Calculated properties

Compound; Symmetry; System; Theory; Remark; Result
hexagonal NbN; P6̄m2; Bi at the N position, rich limits from the elemental reference phases or the onset of spontaneous vacancy formation, neglecting secondary compound phases; PBEsol on r2SCAN geometries; not checked against measurements; "solution energy (Nb-rich, Bi from bulk Bi) 9.86 eV; solution energy (N-rich, Bi from bulk Bi) 12.52 eV"
amorphous TiSi₂O₆ network; -; one CO2 molecule, most stable location in one simulation box, center-to-nearest-atom distance in undisturbed glass: 2.92 Å, shortest O···O contact: 2.80 Å; PBE0-D3(BJ) on r2SCAN+rVV10 geometries; "not checked against measurements; a learned potential made the glass; for the intact gas, which may also react with the glass"; solution energy (from the free gas, negative if bound) -0.39 eV
interstitial Mg in amorphous La₂O₃; -; charge +2, Fermi level at the gap centre, ⟨lowest-energy site⟩ averaged over the simulation cells; HSE06 on r2SCAN geometries; "not checked against measurements; a learned potential made the glass; the glass settled further in some cells; this method may prefer other sites"; solution energy (against a free Mg atom) -5.38 eV
cubic CoSi; P2₁3; He bound to the Si vacancy, He surrounded by 7 Co and 6 Si, including the cost of creating the vacancy, relative to gas-phase He and pure elemental Si; r²SCAN; not checked against measurements; "solution energy (without zero-point energy) 4.80 eV; solution energy (with zero-point energy) 4.90 eV"
hexagonal HfB₂; P6/mmm; vanadium in an interstitial position; r²SCAN; "not checked against measurements; may not be converged with the cell's size; it pushes an atom of B off its site"; solution energy (against bulk V) 10.99 eV
cubic ZrC; Fm3̄m; Sn at the Zr position, rich limits from the elemental reference phases or the onset of spontaneous vacancy formation, neglecting secondary compound phases; r²SCAN; not checked against measurements; "solution energy (Zr-rich, Sn from bulk Sn) 4.83 eV; solution energy (C-rich, Sn from bulk Sn) 3.68 eV"
TaSi2; P6222; O trapped at a vacancy of Ta, O next to 3 Si, including the vacancy's formation, O taken from H2O with release of H2, removed Ta referred to the pure element; RPBE on rescaled r2SCAN geometries; not checked against measurements; "solution energy (without zero-point energy) 4.02 eV; solution energy (with zero-point energy from r2SCAN) 3.81 eV"
cubic ScAl; Pm3̄m; Sb at the Sc position; PBEsol on r2SCAN geometries; "not checked against measurements; may not be converged with the cell's size"; solution energy (against bulk Sb and bulk Sc) 1.73 eV
TiSi2; Fddd; interstitial Cr; RPBE on r2SCAN geometries; not checked against measurements; solution energy (against bulk Cr) 2.68 eV
extra Sb atom in amorphous phosphosilicate with eight Si per P; -; charge state 0, averaged over the lowest-energy site in each cell; DD-PBE0 on r2SCAN geometries; "not checked against measurements; the glass is a bond-switching model"; solution energy (against a free Sb atom) 0.49 eV
interstitial In in amorphous TiB₂; -; initially placed in the largest voids and relaxed, averaged over sites; RPBE on r2SCAN geometries; "not checked against measurements; a learned potential made the glass; an estimate, as the glass settled further at some sites; the glass settled further at some sites"; solution energy (against bulk In) 1.56 eV
tetragonal Nb₄N₃; I4/mmm; Au at the N position, lowest of the nonequivalent sites, elemental-reference or zero-vacancy-energy bounds for the rich limits, equilibrium with other compounds disregarded; optB86b-vdW on r2SCAN geometries; not checked against measurements; "solution energy (Nb-rich, Au from bulk Au) 5.24 eV; solution energy (N-rich, Au from bulk Au) 7.92 eV"
interstitial Bi in amorphous Ni₅₀Ta₅₀; -; initially placed in the largest voids and relaxed, averaged over sites; r²SCAN; "not checked against measurements; a learned potential made the glass"; "solution energy (against bulk Bi) 2.53 eV; solution energy at the easiest hop's saddle (against bulk Bi) 4.13 eV"
an extra Ni atom in hydrogenated amorphous silicon carbonitride (SiCN:H) with 21% H; -; charge -1, Fermi level at mid-gap, mean over cells' lowest sites; DD-PBE0 on r2SCAN geometries; "not checked against measurements; the glass is a bond-switching model; the guest binds to a flaw of the glass in some cells; the glass settled further in some cells"; solution energy (against a free Ni atom) -2.83 eV
tetragonal TiAlN₂; I4₁/amd; Be at the Al position, chemically ordered alloy; optB86b-vdW on r2SCAN geometries; not checked against measurements; solution energy (against bulk Be and bulk Al) 0.89 eV
TiTaN2; I41/amd; Ga on N's site, an ordered alloy; RPBE on r2SCAN geometries; not checked against measurements; solution energy (against bulk Ga and N2) 6.16 eV
orthorhombic TiSi; Pnma; Bi at the Si position, rich limits from the elemental reference phases or the onset of spontaneous vacancy formation, neglecting secondary compound phases; r²SCAN; not checked against measurements; "solution energy (Ti-rich, Bi from bulk Bi) 1.83 eV; solution energy (Si-rich, Bi from bulk Bi) 3.44 eV"
cubic Mo₃Si; Pm3̄n; Pd at the Mo position; r²SCAN; not checked against measurements; solution energy (against bulk Pd and bulk Mo) 1.50 eV
an extra Mo atom in amorphous GeS2; -; charge 0, mean over cells' lowest sites; HSE06 on r2SCAN geometries; "not checked against measurements; a learned potential made the glass; the guest binds to a flaw of the glass in some cells"; solution energy (against a free Mo atom) -5.58 eV
cubic HfN; Fm3̄m; Sb at the Hf position, rich limits from the elemental reference phases or the onset of spontaneous vacancy formation, neglecting secondary compound phases; optB86b-vdW on r2SCAN geometries; not checked against measurements; "solution energy (Hf-rich, Sb from bulk Sb) 6.87 eV; solution energy (N-rich, Sb from bulk Sb) 5.22 eV"
cubic NiSi₂; Fm3̄m; Fe at the Ni position; PBEsol on r2SCAN geometries; not checked against measurements; solution energy (against bulk Fe and bulk Ni) -0.83 eV
tetragonal Ta; P4₂/mnm; one carbon atom captured by a single vacancy, the lowest of the inequivalent Ta sites, C next to 7 Ta, host Ta displaced off the lattice sites, including the vacancy's formation, C taken from diamond; RPBE on rescaled r2SCAN geometries; not checked against measurements; solution energy (without zero-point energy) 1.87 eV
ZrSi2; Cmcm; S trapped at a vacancy of Si, the lowest of the inequivalent Si sites, S next to 8 Si and 4 Zr, including the vacancy's formation, S taken from H2S with release of H2, removed Si referred to the pure element; RPBE on rescaled r2SCAN geometries; not checked against measurements; "solution energy (without zero-point energy) 0.93 eV; solution energy (with zero-point energy from r2SCAN) 0.83 eV"
tetragonal TiAl₃; I4/mmm; I in an interstitial position, minimum-energy configuration, I_Al plus kicked-out Al, I coordination 4 Ti + 8 Al, off-lattice host Al, μ_I from HI (reactant) and H₂ (product); r2SCAN+rVV10 on rescaled r2SCAN geometries; "not checked against measurements; the lowest interstitial has a host atom off its site, which may take a high barrier to reach; a lower, broken-up form of the interstitial isn't counted"; "solution energy (without zero-point energy) 4.98 eV; solution energy (with zero-point energy from r2SCAN) 5.00 eV"
amorphous SiO2 of ordinary density, built by bond switching; -; one NO molecule, at one cell's lowest site, centred 3 Å from the nearest atom of the undisturbed glass, closest contact N to O 2.77 Å; rev-vdW-DF2 on r2SCAN+rVV10 geometries; "not checked against measurements; the glass is a bond-switching model; the search can miss sites where the gas takes an electron or reacts"; solution energy (from the free gas, negative if bound) -0.30 eV
trigonal Nb₂N; P3̄1m; Ir in an interstitial position; PBEsol on r2SCAN geometries; "not checked against measurements; a lower, disordered structure isn't counted"; solution energy (against bulk Ir) 6.08 eV
MoC; P-6m2; interstitial Rh; PBEsol on r2SCAN geometries; "not checked against measurements; it pushes an atom of C off its site"; solution energy (against bulk Rh) 8.88 eV
HfC; Fm-3m; La on Hf's site, rich limits set by the pure elements or spontaneous vacancies, ignoring other compounds; PBEsol on r2SCAN geometries; not checked against measurements; "solution energy (Hf-rich, La from bulk La) 4.29 eV; solution energy (C-rich, La from bulk La) 3.07 eV"
orthorhombic NiSi; Pnma; Nb at the Ni position, rich limits from the elemental reference phases or the onset of spontaneous vacancy formation, neglecting secondary compound phases; PBEsol on r2SCAN geometries; not checked against measurements; "solution energy (Ni-rich, Nb from bulk Nb) 2.02 eV; solution energy (Si-rich, Nb from bulk Nb) 0.84 eV"
hexagonal Ti₂AlC; P6₃/mmc; Sn at the Ti position; RPBE on r2SCAN geometries; not checked against measurements; solution energy (against bulk Sn and bulk Ti) 3.44 eV
cubic WN; Pm3̄m; Br bound to the N vacancy, Br coordinated by 4 W and 8 N, vacancy formation energy included, Br referenced to Br₂ gas and removed N to elemental N; RPBE on rescaled r2SCAN geometries; "not checked against measurements; the small cell strains the trapped impurity, raising its energy"; "solution energy (without zero-point energy) 5.18 eV; solution energy (with zero-point energy from r2SCAN) 5.22 eV"
TaN; P-6m2; interstitial Cr; r²SCAN; not checked against measurements; solution energy (against bulk Cr) 9.02 eV